First-principles data

Formula  Space group  Case  Method  Remark  Result
clean Cu(111) surface  -  surface Cu atom (bonded to 9 Cu, and to Ta of the adsorbate; 0.1 Å below the adsorbate-free surface's top heavy atom) beside the adsorbed product of the step TaCl5 → TaCl4* + Cl*, at a coverage of 1.14/nm²  r²SCAN on r²SCAN+rVV10 geometries  the product may have lower forms  ground-state q<sub>Bader</sub>(Cu) -0.30 e; Bader charge of Cu with the core hole (hole charge included) 0.18 e
CoCp(CO)2 adsorbed on bare monoclinic HfO2(001)  -  associative (non-dissociative) adsorption at 0.95 nm⁻²  r²SCAN+rVV10  not checked against measurements; the surface is metastable, as it has a lower form; a bond of the surface opens  energy of adsorption, negative when adsorption is favorable -2.58 eV
amorphous In-Ga-Zn oxide (In:Ga:Zn = 5:1:3)  -  O atom (bonded to 2 In and 2 Zn; 3.49 Å from the defect) at an O vacancy holding one H (charge -1; as H on metal; the missing O was bonded to 2 In, 1 Ga and 1 Zn; nearest metals Ga at 1.8 Å, In at 2.1 Å, In at 2.2 Å, Zn at 2.2 Å and In at 3.5 Å)  LAK on r²SCAN geometries  such values missed their lab check; a learned potential made the glass; it may ionize in a larger cell; metals trap two of the electrons, and in HSE06 such forms are almost never as stable as charge +1  ¹⁷O NMR quadrupolar coupling parameter C_Q -2.89 MHz
F_ads on free-standing monolayer puckered GeSe  -  -  rev-vdW-DF2  a carrier spreads over the cell; its spin or shape changed in this method; not checked against measurements  uncharged-defect formation energy (μ from F<sub>2</sub> gas) -2.72 eV
quartz (SiO<sub>2</sub>)  P3<sub>2</sub>21, trigonal  nearest-neighbor Sn<sub>Si</sub>–Cu<sub>i</sub> pair, lowest formation energy configuration for each q  DD-r²SCAN  the supercell may bias an open shell's anisotropy; not checked against measurements  lowest principal value of the force dipole tensor at defect charge q = +2, Fermi level at the top of the valence band (positive when it dilates the crystal) -2.6 eV; elastic dipole P<sub>mid</sub> (intermediate eigenvalue, positive for outward expansion of the crystal), charge +2, E<sub>F</sub> = VBM 0.3 eV; maximum eigenvalue of the elastic dipole tensor P<sub>ij</sub> for q = +2 and E<sub>F</sub> = E<sub>VBM</sub> (positive = expansive) 10.2 eV
Ru(0001), with a quarter layer of O in hcp hollows (2×2)  -  band of the in-plane vibration of H bonded to three Ru (the higher in wavenumber of 2 such; one mode per cell) at the reacting site after the step RuCp2 → C10H9Ru* + H* (RuCp2 dissociates at a C-H bond of a ring), 1.0 nm² cell  rev-vdW-DF2  not checked against measurements; the product may have lower forms  infrared intensity per cell for polarization perpendicular to the surface 0.1 km/mol
Ru substituting for Cu at the coincidence interface of Al-terminated θ-CuAl2(001) with N-terminated WC-type TaN(0001)  -  one solute atom per 1.08 nm², matched at 3:15 surface cells, rotated by 15°, TaN strained by 0.1% and -3.7%  GGA-PBEsol  not checked against measurements; an idealized interface, with no sites tried inside the TaN  energy change on moving the solute from a substitutional site in bulk CuAl<sub>2</sub> to the most stable segregation site -0.30 eV
V_As near the interface of Al<sub>2</sub>O<sub>3</sub> with cation-terminated In<sub>0.5</sub>Ga<sub>0.5</sub>As(001)  -  2.0 Å below interface 1 on the In<sub>0.5</sub>Ga<sub>0.5</sub>As side, top Al<sub>2</sub>O<sub>3</sub>/cation-terminated In<sub>0.5</sub>Ga<sub>0.5</sub>As(001) interface  r²SCAN  one site in one model; shallow levels aren't counted; includes a wider rearrangement of the stack  stable charge state across the In<sub>0.5</sub>Ga<sub>0.5</sub>As band gap 1 e
the gas-phase reaction MoO2(acac)2 + H2 → MoO2H(acac) + Hacac  -  acac: acetylacetonato  ωB97M-V//PBE0-D3(BJ)  not checked against measurements  reaction Gibbs free energy at 700 K and 1 bar 44 kJ/mol
3C-GaP  -  Pt<sub>Ga</sub> center, total spin moment of 2 μB in the +1 charge state and 3 μB in the 0 charge state  HISS  the spin is unsure; such values missed their lab check  vertical emission energy for recombination of a conduction band electron with the defect in charge state +1 2.06 eV; vertical optical ionization energy, electron to the conduction band, initial charge state 0 2.37 eV; vertical PL energy, valence band hole captured by the defect at q = 0 0.17 eV; vertical hole photoionization energy of the defect in charge state +1 0.48 eV
amorphous InGaZnO_x (In/Ga/Zn molar ratio 1/4/1)  -  O atom (neighbours Ga at 1.90 Å (which has 5 O), Zn at 1.99 Å (3 O), In at 2.20 Å (5 O), In at 2.22 Å (5 O); 2.56 Å from the defect) at interstitial H (charge -1; as H on metal; nearest metals Zn at 1.8 Å, In at 1.9 Å, Ga at 2.9 Å, Zn at 2.9 Å and In at 3.1 Å)  HSE06 ΔSCF on r²SCAN geometries  not checked against measurements; a learned potential made the glass; usually not the lowest form at this charge; without the cell's charged background, about 0.2 eV higher per unit of positive charge  O 1s BE shift vs. mean O BE of the defect-free film -0.69 eV
gaseous MnEt(CO)4  -  name: tetracarbonyl(ethyl)manganese  binary-encounter-Bethe (BEB) theory on Hartree-Fock orbitals with an ωB97M-V threshold  not checked against measurements; its ionization threshold is unsure  total cross section for ionization by electron impact at 8 eV 0.00298 Å²; total cross section for ionization by electron impact at 10 eV 0.302 Å²; total cross section for ionization by electron impact at 12 eV 0.842 Å²; total cross section for ionization by electron impact at 15 eV 1.80 Å²; total cross section for ionization by electron impact at 20 eV 4.50 Å²; total cross section for ionization by electron impact at 30 eV 10.4 Å²
β-phase Si<sub>3</sub>N<sub>4</sub>(0001) with NH<sub>2</sub> at 6.0 and NH at 6.0 per nm², following replacement of 6.0 NH<sub>2</sub> per nm² with Cl  -  one impact of a neutral 50 eV Ar atom, impinging normally, impact parameters 0.08 Å (H, 0.7 Å above the top) and 0.49 Å (N, 0.1 Å below the top), slab 0 K  r²SCAN+rVV10 on r²SCAN geometries  not checked against measurements; a longer run might end differently; one trajectory, not a mean  net energy change of the relaxed slab plus any departed species at rest, relative to the pristine slab and the free projectile 10.28 eV
Ga-Zn-O in the amorphous phase (Ga:Zn at. ratio 5:1)  -  Ga atom (bonded to 5 O at 1.87 to 2.14 Å), pristine, quenched model 7  LAK on r²SCAN geometries  such values missed their lab check; a learned potential made the glass  C_Q(⁷¹Ga) -10.3 MHz
In-Zn-O in the amorphous phase (In:Zn at. ratio 5:1)  -  O atom (bonded to 2 In and 1 Zn; to 3 In and 1 Zn without the defect; 3.49 Å from the defect) at an O vacancy (charge 0; the missing O was bonded to 3 In and 1 Zn; nearest metals In at 2.1 Å, Zn at 2.1 Å, In at 2.1 Å, In at 2.4 Å and In at 3.8 Å)  r²SCAN  such values missed their lab check; a learned potential made the glass; it may ionize in a larger cell  ¹⁷O NMR quadrupolar coupling parameter C_Q 3.32 MHz; η<sub>Q</sub> 0.10
Si(111), with one H on each top Si atom, then modified (H replaced by I: 5.2 per nm²)  -  recoil ejection of SiI from the surface, kick along the outward normal to the group SiI as a whole, which has 3 Si-Si bonds to the surface and whose Si lies 2.45 Å below the highest atom, 1.15 nm² cell at 0 K, one trajectory after a recoil of 29.17 eV, the departing fragment being the kicked atoms with any ligands that hung on them, less any that have broken away  r²SCAN molecular dynamics  -  restoring force on the departing fragment at 8.77 fs 3.11 eV/Å; restoring force on the departing fragment at 17.8 fs 4.37 eV/Å; restoring force on the departing fragment at 26.93 fs 3.60 eV/Å; restoring force on the departing fragment at 36.19 fs 2.10 eV/Å; restoring force on the departing fragment at 45.59 fs 1.67 eV/Å; restoring force on the departing fragment at 55.16 fs 1.58 eV/Å